Computed values

Formula; Space group; Case; Method; Spin-up minus spin-down electron count in the atom's Voronoi cell [electrons]
4H-SiC; P63mc; vacancy of Si next to interstitial O, 4H polytype, charge -1, spin 1/2, on the hexagonal site of Si, about Cs symmetry, nucleus: C with 4 Si at 1.87 to 1.89 Å, 2.87 Å from the atom with the most spin, mean of 2 alike; r2SCAN on HSE06 geometries; 0.033